Formula & Space group & Method & Result \\
\hline
LaBO$_3$ & P-1 & r²SCAN & average volume of lanthanum atoms by Bader partitioning 18.2 Å^3; average volume of boron atoms by Bader partitioning 1.6 Å^3; average volume of oxygen atoms by Bader partitioning 15.2 Å^3 \\
C$_{10}$H$_6$AgNO$_2$ & C2/c & r2SCAN+rVV10 & average volume of silver atoms by Bader partitioning 19.5 Å^3; average volume of carbon atoms by Bader partitioning 9.7 Å^3; average volume of oxygen atoms by Bader partitioning 14.7 Å^3; average volume of nitrogen atoms by Bader partitioning 13.1 Å^3; average volume of hydrogen atoms by Bader partitioning 6.2 Å^3 \\
Y$_{10}$Mg$_3$Ru & P6$_3$/mmc & r²SCAN & average volume of yttrium atoms by Bader partitioning 26.4 Å^3; average volume of magnesium atoms by Bader partitioning 31.1 Å^3; average volume of ruthenium atoms by Bader partitioning 40.5 Å^3 \\
K$_4$SnAs$_2$F$_{14}$ & P-1 & r²SCAN & average volume of potassium atoms by Bader partitioning 18.9 Å^3; average volume of tin atoms by Bader partitioning 9.3 Å^3; average volume of arsenic atoms by Bader partitioning 16.0 Å^3; average volume of fluorine atoms by Bader partitioning 15.4 Å^3 \\
Y$_8$Pd$_2$Cu & C2/m & r²SCAN & average volume of yttrium atoms by Bader partitioning 22.1 Å^3; average volume of palladium atoms by Bader partitioning 38.8 Å^3; average volume of copper atoms by Bader partitioning 37.7 Å^3 \\
CuGaI$_4$ & I-4 & r2SCAN+rVV10 & average volume of copper atoms by Bader partitioning 16.6 Å^3; average volume of gallium atoms by Bader partitioning 15.6 Å^3; average volume of iodine atoms by Bader partitioning 44.8 Å^3 \\
Sr$_3$ZnON$_2$ & P4/mmm & r²SCAN & average volume of strontium atoms by Bader partitioning 18.0 Å^3; average volume of zinc atoms by Bader partitioning 19.7 Å^3; average volume of oxygen atoms by Bader partitioning 18.0 Å^3; average volume of nitrogen atoms by Bader partitioning 18.6 Å^3 \\
UCl4F & I4/m, No. 87 & r2SCAN+rVV10 & average volume of uranium atoms by Bader partitioning 17.1 Å^3; average volume of chlorine atoms by Bader partitioning 32.7 Å^3; average volume of fluorine atoms by Bader partitioning 16.1 Å^3 \\
Li$_3$NdBi$_2$ & P-3m1 & r²SCAN & average volume of lithium atoms by Bader partitioning 4.0 Å^3; average volume of neodymium atoms by Bader partitioning 23.3 Å^3; average volume of bismuth atoms by Bader partitioning 53.5 Å^3 \\
HgThV$_2$O$_8$ & I-4m2 & r²SCAN & average volume of mercury atoms by Bader partitioning 17.0 Å^3; average volume of thorium atoms by Bader partitioning 17.0 Å^3; average volume of vanadium atoms by Bader partitioning 7.5 Å^3; average volume of oxygen atoms by Bader partitioning 15.2 Å^3 \\
SrSc2Te4 & Cmcm & r2SCAN+rVV10 & average volume of strontium atoms by Bader partitioning 20.2 Å^3; average volume of scandium atoms by Bader partitioning 11.9 Å^3; average volume of tellurium atoms by Bader partitioning 42.7 Å^3 \\
Sr$_2$NbN$_3$ & Cmc2$_1$ & r²SCAN & average volume of strontium atoms by Bader partitioning 19.2 Å^3; average volume of niobium atoms by Bader partitioning 12.6 Å^3; average volume of nitrogen atoms by Bader partitioning 20.6 Å^3 \\
AuCsBr4 & C2/c, No. 15 & r2SCAN+rVV10 & average volume of cesium atoms by Bader partitioning 37.3 Å^3; average volume of gold atoms by Bader partitioning 24.0 Å^3; average volume of bromine atoms by Bader partitioning 37.0 Å^3 \\
GdAlCO & R-3m & r²SCAN & average volume of gadolinium atoms by Bader partitioning 14.6 Å^3; average volume of aluminum atoms by Bader partitioning 4.9 Å^3; average volume of carbon atoms by Bader partitioning 21.3 Å^3; average volume of oxygen atoms by Bader partitioning 14.5 Å^3 \\
Rb2LiZnF6 & R-3m & r²SCAN & average volume of rubidium atoms by Bader partitioning 22.8 Å^3; average volume of lithium atoms by Bader partitioning 3.1 Å^3; average volume of zinc atoms by Bader partitioning 7.3 Å^3; average volume of fluorine atoms by Bader partitioning 14.1 Å^3 \\
SrAg$_2$BS$_4$ & I-42m & r²SCAN & average volume of silver atoms by Bader partitioning 19.6 Å^3; average volume of strontium atoms by Bader partitioning 18.3 Å^3; average volume of boron atoms by Bader partitioning 3.7 Å^3; average volume of sulfur atoms by Bader partitioning 23.8 Å^3 \\
V$_3$Sn & Pm-3n & r²SCAN & average volume of vanadium atoms by Bader partitioning 13.4 Å^3; average volume of tin atoms by Bader partitioning 23.4 Å^3 \\
Sc$_2$Co$_5$B$_4$ & Fmmm & r²SCAN & average volume of scandium atoms by Bader partitioning 10.2 Å^3; average volume of cobalt atoms by Bader partitioning 11.6 Å^3; average volume of boron atoms by Bader partitioning 8.8 Å^3 \\
La$_2$Au$_6$Zn & P-3m1 & r²SCAN & average volume of lanthanum atoms by Bader partitioning 20.7 Å^3; average volume of gold atoms by Bader partitioning 23.5 Å^3; average volume of zinc atoms by Bader partitioning 12.7 Å^3 \\
Tl2HgPdF6 & Fm-3m & r²SCAN & average volume of thallium atoms by Bader partitioning 28.7 Å^3; average volume of mercury atoms by Bader partitioning 17.0 Å^3; average volume of palladium atoms by Bader partitioning 13.9 Å^3; average volume of fluorine atoms by Bader partitioning 14.0 Å^3 \\
MoCu$_5$ & P4/mmm & r²SCAN & average volume of molybdenum atoms by Bader partitioning 14.5 Å^3; average volume of copper atoms by Bader partitioning 11.7 Å^3 \\
MgCu$_2$Zn$_4$ & I4/mmm & r²SCAN & average volume of magnesium atoms by Bader partitioning 6.3 Å^3; average volume of copper atoms by Bader partitioning 13.7 Å^3; average volume of zinc atoms by Bader partitioning 16.4 Å^3 \\
Sr$_3$Mg$_2$Cu$_2$Sb$_4$ & P-3m1 & r2SCAN+rVV10 & average volume of strontium atoms by Bader partitioning 20.1 Å^3; average volume of magnesium atoms by Bader partitioning 7.4 Å^3; average volume of copper atoms by Bader partitioning 20.4 Å^3; average volume of antimony atoms by Bader partitioning 46.6 Å^3 \\
Mg$_5$Al$_2$Sn & I4/mcm & r²SCAN & average volume of magnesium atoms by Bader partitioning 8.7 Å^3; average volume of aluminum atoms by Bader partitioning 39.4 Å^3; average volume of tin atoms by Bader partitioning 53.8 Å^3 \\